hexagonal GaN, osmium on the gallium site (OsGa), charge +3, spin 1, about C3v symmetry, nucleus: Ga with 4 N at 1.94 to 1.96 Å, 4.55 Å from the atom with the most spin, mean of 3 alike | PBEsol on HSE06 geometries (remark: the sign means little, as η is near 1) | ⁶⁹Ga quadrupolar coupling constant CQ: -5.81 MHz